Computed values

1. homogeneous gas reaction in which RhCl3 and BH3 swap ligands to yield RhHCl2 and BH2Cl: ωB97X-D3(BJ) (remark: a ground state's spin is unsure) r(Rh–Cl) of the reacting bond in the first reactant 2.16 Å, Mayer bond order of the reacting Rh-Cl bond in the first reactant 1.09, atomic charge of Rh in the first reactant from Hirshfeld population analysis 0.47 e